According to HSE06 (relaxed in HSE06), oxygen vacancy (V_O) in amorphous InGaZnO4 quenched at 3 K/ps (number of atoms: 168, sample index: 6, Fermi level: CBM, reference: ½O2) (remark: a learned potential made the glass; not checked against measurements) has a formation energy E^f[X^q] of the lowest-energy site, q = +2 of 2.20 eV and a formation energy E^f[X^q] of the lowest-energy site, q = 0 of 2.70 eV.